DFT results

DFT (r2SCAN) run on BaGa2MoS6 [P1, #1] finished: ΔEf = -1.22 eV per atom
DFT (r2SCAN) run on Y4MnN5 [P-1] finished: ΔEf = -1.64 eV per atom
r2SCAN+rVV10 run on RhSbTeO6 [Cc, #9] finished: ΔEf = -1.22 eV per atom
r2SCAN+U run on BaNi2SiO6 [P-6c2, #188] finished: ΔEf = -2.08 eV per atom
vdW-DF3-opt2 run on SnSe [P-3m1, #164] finished: ΔEf = -0.34 eV per atom [experiment: SnSe (Pnma): formation enthalpy = -88.7 kJ/mol (298.15 K)]
r2SCAN+rVV10 run on Ag2InSbO6 [Pnnn, #48] finished: ΔEf = -1.12 eV per atom
r2SCANh run on Ba5TeS4 [R-3m] finished: ΔEf = -2.39 eV per atom
DFT (r2SCAN) run on Ba2Ca3O5 [C2/m, #12] finished: ΔEf = -3.00 eV per atom
r2SCAN+rVV10 run on Ga4SnSb2Te [I-42m] finished: ΔEf = -0.19 eV per atom
r2SCAN+rVV10 run on α-PbO2-type ZnF2 finished: ΔEf = -2.62 eV per atom [experiment: ZnF2 (P42/mnm): formation enthalpy = -764.4 kJ/mol (298 K, fluorine bomb calorimetry)]
r2SCAN+rVV10 run on Sn(OH)Br [P21/c, #14] finished: ΔEf = -1.09 eV per atom
r2SCAN+rVV10 run on LiBa4GaSb4 [I222, #23] finished: ΔEf = -1.13 eV per atom
DFT (r2SCAN) run on TiIn2C [P4/mmm, #123] finished: ΔEf = 0.64 eV per atom
DFT (r2SCAN) run on TiMo4Ga2 [Pmm2, #25] finished: ΔEf = -0.27 eV per atom
DFT (r2SCAN) run on Mo3CrC3 [Pmn21, #31] finished: ΔEf = -0.08 eV per atom
DFT (r2SCAN) run on HgSiI2F6 [P-1, #2] finished: ΔEf = -2.22 eV per atom
DFT (r2SCAN) run on LiGaAl3As3Se2 [Imm2, #44] finished: ΔEf = -0.83 eV per atom
DFT (r2SCAN) run on GdY3RuI5 [P42/nnm, #134] finished: ΔEf = -1.27 eV per atom
r2SCAN+rVV10 run on Na6Cd2O2(O2)3 [R3m] finished: ΔEf = -1.19 eV per atom
DFT (r2SCAN) run on Cu2Au5Al [Pbam, #55] finished: ΔEf = -0.15 eV per atom
DFT (r2SCAN) run on ZnU2O6 [P321, #150] finished: ΔEf = -3.10 eV per atom
r2SCAN+rVV10 run on Ca5Si6O17·6H2O [Cm, #8] finished: ΔEf = -2.40 eV per atom
DFT (r2SCAN) run on Mo4Ir5Ge [P4/mmm] finished: ΔEf = 0.01 eV per atom
DFT (r2SCAN) run on VMnRuAl [F-43m] finished: ΔEf = -0.46 eV per atom